At the r²SCAN+rVV10 level, the reaction SiF4(g) → SiF3* + F* (dissociative adsorption) at neighbouring atoms of two dimers in one row (bare Si and bare Si) on otherwise H-covered Si(001)-2×1 (2.36 nm² cell) (remark: this method missed its lab check on barriers) shows a ΔE‡ (from the adsorbed state) of 0.49 eV, an E$_{TS}$ relative to separated reactants of 0.23 eV, a barrier for the reverse reaction of 2.28 eV and an overall energy barrier (largest rise from any state to a later one) of 0.49 eV.
At the HISS level, an O vacancy with added H near the interface of Al2O3 on GaN(0001) (2.7 Å into the amorphous Al2O3 from interface 1, the Ga face, (0001), of GaN against Al2O3) (remark: one site in one model; a nearby site is lower; a lower state of another sort isn't counted; includes a wider rearrangement of the stack; not checked against measurements) shows an energy cost of removing the bound H as a free atom with E$_{F}$ at the conduction band edge of GaN of 2.79 eV.
At the DFT (r2SCAN) level, an extra Co atom in amorphous Ta2O5 (charge +2, mean over cells) (remark: not checked against measurements; a learned potential made the glass) shows a barrier to diffuse 10 Å from its lowest-energy site of 1.42 eV.
According to DFT (r2SCAN), vacancy-mediated migration of Si in Ni$_{2}$Al$_{3}$ [P-3m1] (on Al's site, paired with a vacancy of Al) (remark: this method missed its lab check) has an activation energy for diffusion with a frozen-in vacancy concentration of 1.02 eV.
At the RPBE//r²SCAN+rVV10 level, the reaction As2(g) → As2* (adsorption of a growth species) on clean β2(2×4)-reconstructed InAs(001) (2.96 nm² cell) (remark: not checked against measurements) shows an adsorption energy E$_{ads}$ (negative if bound) of -0.54 eV.
At the CCSD(T) with measured sublimation enthalpies level, the reaction MoCp2Cl2(g) + 2 SiH(CH3)3(g) → Mo(s) + 2 SiCl(CH3)3(g) + 2 CpH(g) shows a heat of reaction at 298 K (ΔH) of -1.28 eV.
At the HSE06//r²SCAN+rVV10 level, the reaction HI(g) → I(surface) + 1/2 H2(g) on initially bare InP(110), after adsorbing 10.9 I per nm² (1.47 nm² cell) (remark: r2SCAN+rVV10 missed its lab check on metals; a rebuilt layer, which a real surface needn't reach) shows a mean energy of reaction for building up this coverage from zero of -0.65 eV.
At the DFT (r2SCAN) level, near-interfacial interstitial C in a stack of nitrided SiO$_{2}$ on the polar faces of 4H-SiC (0.4 Å into the 4H-SiC from interface 1, the Si face, (0001), of 4H-SiC against nitrided SiO2, bonded to 4 Si at charge +2, bonded to 4 Si at charge -2, Fermi level at the VBM of 4H-SiC, against graphite) (remark: one site in one model; the defect moves or rebonds away from this site; not checked against measurements) shows a formation energy of the +1 charge state of 3.86 eV, a formation energy of the 0 charge state of 4.82 eV, a formation energy of the -1 charge state of 6.57 eV and a formation energy of the -2 charge state of 8.94 eV.
At the r²SCAN+rVV10 level, a free-standing (011) slab of polar orthorhombic (Pca21) Hf$_{0.5}$Zr$_{0.5}$O$_{2}$ with 8 cation layers (polar axis c, Hf and Zr in alternate planes, at -3% biaxial strain, bare) (remark: not checked against measurements; it may have no barrier to the lower form; only metastable) shows a mean d(M–O_2c) at the P⁻ surface of 1.99 Å, an average Bader charge of 2-fold cation-coordinated oxygen at the negatively polarized surface of -1.24 e, a mean d(M–O_3c) at the P⁻ surface of 2.09 Å and an average Bader charge of 3-fold cation-coordinated oxygen at the negatively polarized surface of -1.30 e.
According to r²SCAN+rVV10, a substrate-free GeO$_{2}$ film (tetragonal rutile, P42/mnm) with (110) orientation and 4 layers of cations (2×1 cell, with 1 × (3 O replaced by 2 N) on each face per 36 Å² cell) (remark: not checked against measurements) has a mean surface M–(μ_3-N) bond distance of 1.87 Å, a mean Bader charge q$_{B}$ of μ_3-N at the surface of -1.50 e, a mean surface M–(μ_2-O) bond distance of 1.80 Å, a mean Bader charge q$_{B}$ of μ_2-O at the surface of -1.20 e, a mean surface M–(μ_3-O) bond distance of 1.94 Å and a mean Bader charge q$_{B}$ of μ_3-O at the surface of -1.27 e.
According to DD-PBE0 on HSE06 geometries, Ru on Ga's site in wurtzite GaN [P63mc] (charge 0, spin 1/2, about Cs symmetry, nucleus: Ga with 4 N at 1.95 to 1.96 Å, 3.24 Å from the atom with the most spin, mean of 2 alike) (remark: the isotropic part lacks core polarization) has a ⁶⁹Ga isotropic hyperfine coupling of 46.2 MHz and a dipolar hyperfine coupling T(⁶⁹Ga) (A∥ = A$_{iso}$ + 2T) of 2.11 MHz.
According to DD-r²SCAN, $\mathrm{Sb_{La}}$ in hexagonal lanthanum(III) oxide [P-3m1] (net spin 1 μB at charge +1 and 0 μB at charge 0) (remark: one charge is never the lowest (negative U)) has a total mass-weighted distortion ΔQ (+1/0) of 2.70 amu^½ Å and a ΔR$_{max}$ between charge states +1 and 0 of 0.14 Å.
According to DFT (r2SCAN), an O atom (bonded to 2 In and 2 Zn; 3.42 Å from the defect) at an O vacancy holding two H (charge 0; as two H on metals; the missing O was bonded to 2 In and 1 Zn; nearest metals Zn at 1.9 Å, In at 2.2 Å, In at 2.4 Å, Zn at 3.2 Å and In at 3.4 Å) in amorphous ternary oxide containing indium and zinc in a mole ratio of 5 to 1 (remark: such values missed their lab check; a learned potential made the glass; the structure isn't a minimum in HSE06) has a ¹⁷O NMR quadrupolar coupling parameter C_Q of 3.53 MHz and an EFG tensor asymmetry of 0.14.
According to DFT (r2SCAN), an NbOI2-type monolayer of NbOClBr (Cl above, Br below) (uniform polarization reversal at fixed lattice) (remark: not checked against measurements) has a ΔE$_{sw}$ of 27.81 meV per 8-atom cell.
At the LAK on r²SCAN geometries level, CdTe (F-43m) with Cl on 6.25% of the Te sites (9.0×10²⁰ cm⁻³) (periodic array of neutral dopants, at the undoped r2SCAN+rVV10 lattice, no spin-orbit coupling) (remark: the same calculation in HSE06 missed its lab check; the mass is rough, as the band is strongly mixed; the sampled k-points may miss some valleys) shows an optical effective mass of electrons m*$_{opt}$ of 0.378 m0 and a bare plasma frequency ω$_{p}$ of 1.81 eV.
According to DD-r²SCAN + one-dimensional multiphonon theory with HSE06 coupling, the $\mathrm{Al_{Ge}}$–$\mathrm{S_{Ge}}$ complex in diamond-cubic germanium [Fd-3m] (net spin 0 μB at charge +1 and 1 μB at charge 0) (remark: depends on the cell's size; from an extrapolated curve; other routes probably dominate; such values missed their lab check badly, and real capture can be far faster) has an electron-capture cross section of the +1 charge state at 300 K, direct multiphonon process of 2.4e-18 cm².
According to hybrid DFT (HSE06), an O atom (bonded to 1 B at 1.33 Å and 1 Si at 1.66 Å with an angle of 136°; bonded to the added B; 0.2 Å into the Si0.75Ge0.25 from the Si0.75Ge0.25/SiO2 interface at the channel's lower face) at a Si dangling bond (backed by two Ge and one O) with B in place of the Si (charge 0; 0.9 Å into the Si0.75Ge0.25 from the Si0.75Ge0.25/SiO2 interface at the channel's lower face) in a stack of HfO2/SiO2 on Si0.75Ge0.25(001) strained to Si (remark: one small model of the interface; the alloy is an ordered stand-in) has a q$_{IAO}$(O) in the ground state of -0.61 e.
According to LAK on r²SCAN geometries, an O atom (bonded to 3 In and 1 Zn; 3.02 Å from the defect) at an O vacancy (charge 0; the missing O was bonded to 3 In and 1 Zn; nearest metals In at 2.0 Å, In at 2.1 Å, Zn at 2.5 Å, In at 2.7 Å and Zn at 2.9 Å) in non-crystalline In–Ga–Zn oxide with [In]:[Ga]:[Zn] = 3:1:1 (remark: such values missed their lab check; a learned potential made the glass; it may ionize in a larger cell) has a ¹⁷O NMR quadrupolar coupling parameter C_Q of 2.57 MHz.
At the hybrid DFT (HSE06) level, $\mathrm{Fe_{Hf}}$ in zircon-type hafnium(IV) silicate (charge 0, spin 3, about C1 symmetry, nucleus: Hf with 8 O at 2.07 to 2.29 Å, 3.83 Å from the atom with the most spin) (remark: hardly checked against measurements for such a metal; the ground state is unsure; the isotropic part lacks core polarization) shows a ¹⁷⁷Hf A-tensor eigenvalue of smallest magnitude of -2.65 MHz, a principal component of A(¹⁷⁷Hf) with the second-largest magnitude of -2.88 MHz and a ¹⁷⁷Hf A-tensor eigenvalue of largest magnitude of -3.17 MHz.
According to CCSD(T)//ωB97X-D3(BJ), gaseous YCl2(NHtBu) (name: (tert-butylamido)dichloroyttrium) (remark: not checked against measurements) has a vertical ionization energy of 8.91 eV, an adiabatic ionization potential with rearrangement of the cation of 8.11 eV, a vertical electron affinity EA_v of 0.89 eV, an adiabatic electron affinity of 1.07 eV and an anion vertical detachment energy of 1.42 eV.
According to harmonic transition-state theory on RPBE//rev-vdW-DF2, Nb(CH$_{3}$)$_{3}$Cl$_{2}$(ads) → Nb(CH$_{3}$)$_{3}$Cl(ads) + Cl(ads) on NbSi$_{2}$(10-12) (Si termination, Si precoverage 13.7 nm⁻²) (1.53 nm² cell) (remark: an adsorbed state may be short-lived; a ligand has nearly left the adsorbed molecule; the layer has a lower arrangement that the search missed; the barrier may be too high, as the path starts above the reactants' lowest state; may be too fast, as any rise to the separated fragments isn't counted; the reactant is unbound in this method, so this means little) has a log10 of the forward rate coefficient in s⁻¹ at 200 °C of 0.0, a log10 of the forward rate coefficient in s⁻¹ at 300 °C of 2.0 and a log10 of the forward rate coefficient in s⁻¹ at 400 °C of 3.4.
According to DFT (LDA), rutile TiO2 with 1 Y for Ti and 1 interstitial Li in 16 formula units (lowest arrangement found, stress-free, space group P1, the ideal rutile cell's axes a ≤ b) (remark: the same calculation in r2SCAN+rVV10 missed its lab check; the rutile cell can't hold a distortion that may lower it; undoped rutile TiO2 comes out much too soft) has a frequency of the soft mode polarized along a of 59 cm^-1, a soft-mode frequency ω$_{s}$ in the b direction of 59 cm^-1, a polar soft-mode frequency ω$_{SM}$ along c of 74 cm^-1, a soft-mode fraction of the ionic dielectric tensor component ε$_{ion}$,aa of 0.23, a ratio of the soft-mode dielectric strength to the ionic permittivity along b of 0.26 and a soft-mode share of the c-axis lattice permittivity of 0.10.
According to r²SCAN+rVV10//rev-vdW-DF2, the reaction Si2H6* → SiH3SiH2* + H* on Si-terminated tetragonal MoSi2(112) precovered with 3.6 (Cp) per nm² (1.65 nm² cell) (remark: not checked against measurements; the search may have missed a lower arrangement of the layer) has a ΔE$_{rxn}$ (species adsorbed separately) of 0.00 eV.
According to DFT (r2SCAN), Mn diffusing interstitially in Ti$_{2}$AlN [P6$_{3}$/mmc] has a Bader charge on Mn at the saddle point of -2.13 e, a μ(Mn) at the transition state of 3.11 μ_B, a saddle-point relaxation volume of 12.2 Å³, a closest Mn-Al contact in the saddle-point configuration of 2.26 Å and a closest Mn-Ti contact in the saddle-point configuration of 2.69 Å.